Simulation summary

[r²SCAN+rVV10] Sr2ZnBiSb (space group Cmc21): EFG tensor eigenvalue Vzz for Zn = 1.59 ×10²¹ V/m², EFG asymmetry (Zn) = 0.77, magnitude of the Zn quadrupole coupling constant = 4.69 MHz, highest pure quadrupole resonance frequency of zinc = 1.29 MHz, EFG tensor eigenvalue Vzz for Bi = -38.9 ×10²¹ V/m², EFG asymmetry (Bi) = 0.57
[DFT-r2SCAN] MgHf4Ir5 (space group P4/mmm): absorption cross section per unit volume of a small sphere in water from 400 to 700 nm = 17 μm²/μm³, absorption cross section per unit volume of a small sphere in water from 700 to 1350 nm = 5.3 μm²/μm³
[DFT-r2SCAN] Ac2RuO5 (space group I4/m): total magnetic moment per atom = 0.00 μB/atom
[DFT-r2SCAN] Ca3MnP3 (space group Imm2) (remark: metallic, and in good metals electrons carry most of the heat): bulk modulus divided by modulus of rigidity = 2.06, longitudinal sound velocity = 5.89 km s⁻¹, transverse sound velocity = 3.20 km s⁻¹, average speed of sound = 3.57 km s⁻¹, Debye temperature θD = 373 K, minimal lattice thermal conductivity (k_min) = 0.84 W/(m K)
[DFT-r2SCAN] LiZrPdTl (space group F-43m): energy separation ΔE to the next valence band = 0.00 eV
[DFT-r2SCAN] TiVMoIr (space group F-43m): Ir 5d electron count per atom (filled states) = 7.8, occupied Ir 5d band center relative to the Fermi level = -4.03 eV
[DFT-r2SCAN] Mo2FePt (space group P4/mmm): Mo 4d contribution to N(EF) in states per eV per Mo atom = 0.68, Fe 3d contribution to N(EF) in states per eV per Fe atom = 0.79, Pt 5d contribution to N(EF) in states per eV per Pt atom = 0.36
[DFT-r2SCAN] K3Li2HgF8 (space group P-3m1): total magnetic moment per atom = 0.07 μB/atom
[r²SCAN+rVV10] Cu6TaVTe8 (space group P-4m2): mean atomic volume = 25.3 Å3/atom
[r²SCAN+U] CaLaNiFeO6 (space group Pc): magnetic moment at the Ni site = 1.44 μ_B, magnetic moment at the Fe site = 3.18 μ_B
[DFT-HSE06] CuCdPtO4 (space group Imma): theoretical minimum direct band gap = 2.85 eV, bandgap calculated with spin–orbit coupling (SOC) = 2.76 eV
[r²SCAN with spin–orbit coupling] FrPaS3 (space group Pm-3m): VB split-off energy = 0.045 eV, spin-orbit-induced spin splitting in the valence band = 0.00 meV, valence-band linear Rashba/Dresselhaus spin-splitting coefficient = 0.00 eV Å, energy separation of the spin-split conduction bands = 0.00 meV, k-linear conduction-band spin-splitting coefficient = 0.00 eV Å
[r²SCAN shifted to the HSE06 gap] Y(SeO3)Cl (space group Pnma): refractive index at 589 nm for light polarized along a = 1.76, index of refraction along b at a wavelength of 589 nm = 1.81, refractive index at 589 nm for light polarized along c = 1.86
[r²SCAN+rVV10 shifted to the HSE06 gap] orthorhombic GeTe: refractive index at 589 nm for light polarized along a = 4.13, index of refraction along b at a wavelength of 589 nm = 4.33, refractive index at 589 nm for light polarized along c = 4.82; vs lab value: GeTe (distorted rock-salt, R3m): refractive index = 6 (electronic part, low-frequency (long-wavelength) limit)
[r²SCAN shifted to the HSE06 gap] Ag2Al2SnS6 (space group C2/m): index of refraction along b at a wavelength of 589 nm = 2.53, n (λ = 589 nm, E at 13° to a) = 2.54, index of refraction at 589 nm for light polarized 22° from the c-axis = 2.61
[DFT-r2SCAN] Hf4In5Al2 (space group P2/m): absorption cross section per unit volume of a small sphere in water from 400 to 700 nm = 11 μm²/μm³, absorption cross section per unit volume of a small sphere in water from 700 to 1350 nm = 4.0 μm²/μm³
[r²SCAN shifted to the HSE06 gap] LiOsO3 (space group R-3c): refractive index in the long-wavelength limit = 3.40, electronic dielectric constant = 11.5, refractive index at a wavelength of 589 nm = 5.99, long-wavelength birefringence = 0.163, birefringence at 589 nm = 0.748, energy at which direct absorption first reaches 1 per micrometre = 2.00 eV
[r²SCAN+rVV10] LaAuBi (space group R-3m) (remark: metallic, and in good metals electrons carry most of the heat): bulk modulus divided by modulus of rigidity = 3.03, longitudinal sound velocity = 3.04 km s⁻¹, transverse sound velocity = 1.45 km s⁻¹, average speed of sound = 1.63 km s⁻¹, Debye temperature θD = 158 K, minimal lattice thermal conductivity (k_min) = 0.35 W/(m K)
[r²SCAN+rVV10] YCu2Te3 (space group C2/m): formation energy from the elements = -0.69 eV per atom
[DFT-r2SCAN] MgPd7Si2 (space group I4/mmm): mean Bader basin volume V_Bader of Mg = 5.5 Å³, mean Bader basin volume V_Bader of Pd = 18.1 Å³, mean Bader basin volume V_Bader of Si = 10.0 Å³
[DFT-HSE06] SnSe5 (space group C2/m): theoretical minimum direct band gap = 1.30 eV, bandgap calculated with spin–orbit coupling (SOC) = 0.77 eV, theoretical lowest direct bandgap including spin-orbit interaction = 1.30 eV
[DFT-r2SCAN] Na2CaUS4 (space group I-4m2): electron effective mass m* = 5.60 m_e
[DFT-r2SCAN] LaCuAl6 (space group P4/mmm): density of states at the Fermi level = 0.25 per eV per atom
[DFT-r2SCAN] DyOs2 (space group P63/mmc): bare intraband plasma frequency ħω_p = 4.05 eV, minimum Drude plasma frequency over polarization directions = 3.83 eV, lowest plasmon excitation energy = 8.76 eV, −Re(ε)/Im(ε) at a wavelength of 633 nm = 0.06, total solar absorptance of an opaque surface = 37 %, VLT (10 nm film) = 16 %